Computed values

- BaNi(SeO3)2 (C2/c, No. 15): r2SCAN+U opposite-spin valence band edge below the VBM 0.37 eV, conduction band edge splitting ΔEc between spin channels 1.99 eV
- Eu2SiO4(CO3) (P-1, No. 2): r²SCAN opposite-spin valence band edge below the VBM 0.20 eV, conduction band edge splitting ΔEc between spin channels 3.92 eV
- hexagonal Eu(OH)3: r²SCAN opposite-spin valence band edge below the VBM 0.21 eV, conduction band edge splitting ΔEc between spin channels 3.73 eV
- C2H7CmO8S (P-1): r2SCAN+rVV10 opposite-spin valence band edge below the VBM 0.61 eV, conduction band edge splitting ΔEc between spin channels 0.48 eV
- CaFe2NpO6 (P1): r2SCAN+U opposite-spin valence band edge below the VBM 0.04 eV, conduction band edge splitting ΔEc between spin channels 0.24 eV
- Cu3Cr2O8 (P-1, No. 2): r2SCAN+U opposite-spin valence band edge below the VBM 1.14 eV, conduction band edge splitting ΔEc between spin channels 1.26 eV
- Na5Li4Ti5O14 (P1, No. 1): r2SCAN+U opposite-spin valence band edge below the VBM 2.77 eV, conduction band edge splitting ΔEc between spin channels 0.02 eV
- FrNpF6 (P-1, No. 2): r2SCAN+U opposite-spin valence band edge below the VBM 1.95 eV, conduction band edge splitting ΔEc between spin channels 0.51 eV
- NiCrV4O12 (P1): r2SCAN+U opposite-spin valence band edge below the VBM 2.27 eV, conduction band edge splitting ΔEc between spin channels 0.11 eV
- Rb3ScCr2Se6 (C2/m): r2SCAN+rVV10 opposite-spin valence band edge below the VBM 0.10 eV, conduction band edge splitting ΔEc between spin channels 0.40 eV
- MgVF5 (P2_1/c, No. 14): r2SCAN+U opposite-spin valence band edge below the VBM 3.20 eV, conduction band edge splitting ΔEc between spin channels 1.26 eV
- Na2PaU2S6 (C2/m, No. 12): r2SCAN+rVV10 opposite-spin valence band edge below the VBM 2.65 eV, conduction band edge splitting ΔEc between spin channels 0.52 eV
- Rb2Mn(HPO4)(H2PO4)F2 (P21): r2SCAN+U opposite-spin valence band edge below the VBM 0.95 eV, conduction band edge splitting ΔEc between spin channels 1.92 eV
- Ba5V5O14 (C2/m, No. 12): r2SCAN+U opposite-spin valence band edge below the VBM 2.21 eV, conduction band edge splitting ΔEc between spin channels 0.47 eV
- K3LiU3S8 (R-3m, No. 166): r2SCAN+rVV10 opposite-spin valence band edge below the VBM 1.39 eV, conduction band edge splitting ΔEc between spin channels 0.89 eV
- MgV3O9 (C2/c, No. 15): r²SCAN opposite-spin valence band edge below the VBM 0.27 eV, conduction band edge splitting ΔEc between spin channels 2.77 eV